First-principles data

r2SCAN meta-GGA predicts that iridium-193 Mössbauer spectra of monoclinic RuIr2Te6 (C2/m) has an Ir quadrupole splitting of 1.85 mm/s, a principal EFG component Vzz at the Ir site of 11.2 ×10²¹ V/m² and an asymmetry parameter η of the Ir EFG tensor of 0.67.